DFT results

Within r2SCAN meta-GGA, amorphous CoY (atomic ratio Co:Y = 86:14) (remark: a learned potential made the glass) is found to have a density of 7.811 g/cm³, a mean coordination of 12.2, a mean bond length of 2.658 Å and a formation energy of 0.0315 eV/atom.
amorphous Si27.4Mg5.3Al2.8O64.4 was studied in r2SCAN meta-GGA (remark: a learned potential made the glass), where its static dielectric constant equals 4.81.
Within a learned potential, amorphous Al19Si9.9La9.1O62 is found to have a density of 3.709 g/cm³, a number density of 73.28 atoms/nm³ and a mean coordination of the cations of 4.899.
amorphous Al47Si21Hf19Ti13 oxide was studied in r²SCAN+rVV10 (remark: a learned potential made the glass), where its density equals 4.408 g/cm³, its Young's modulus equals 125 GPa, its mean coordination of the cations equals 4.94, its mean bond length equals 1.877 Å and its formation energy equals -3.25 eV/atom.
Within r2SCAN meta-GGA, amorphous FeBP (atomic ratio Fe:B:P = 77:14:9) (remark: a learned potential made the glass) is found to have a density of 7.153 g/cm³, a mean coordination of 12.0, a mean bond length of 2.489 Å and a formation energy of -0.0377 eV/atom.
Within r²SCAN with HSE06's shift, amorphous In38.4Mg2O59.6 (remark: a learned potential made the glass) is found to have a refractive index at 633 nm of 2.142.
melt-quenched amorphous Al–Hf–Si–O (20.2 at.% Al, 12.8 at.% Hf, 3.7 at.% Si and 63.3 at.% O) was studied in r²SCAN with HSE06's shift (remark: a learned potential made the glass), where its calculated Tauc gap equals 5.94 eV and its refractive index at 633 nm equals 1.841.
amorphous Hf13.7Ta12Ba8.5O65.8 was studied in r2SCAN meta-GGA (remark: a learned potential made the glass), where its static dielectric constant equals 16.2.
Within r²SCAN+rVV10, amorphous Sb60Se40 (remark: a learned potential made the glass) is found to have a density of 5.696 g/cm³, a Young's modulus of 26.5 GPa, a mean coordination of 2.75, a mean bond length of 2.760 Å and a formation energy of -0.0652 eV/atom.
Within r²SCAN with HSE06's shift, amorphous GeSe (atomic ratio Ge:Se = 38:62) (remark: a learned potential made the glass) is found to have a refractive index at 1550 nm of 2.715.
amorphous Al13.2Sn11.7In7.5Ga5.3O62.3 was studied in r²SCAN with HSE06's shift (remark: a learned potential made the glass), where its refractive index at 633 nm equals 1.910.
amorphous InSbTe (atomic ratio In:Sb:Te = 18:10:72) was studied in r²SCAN+rVV10 (remark: a learned potential made the glass), where its density equals 5.851 g/cm³, its Young's modulus equals 23.3 GPa, its mean coordination equals 2.89, its mean bond length equals 2.881 Å and its formation energy equals -0.115 eV/atom.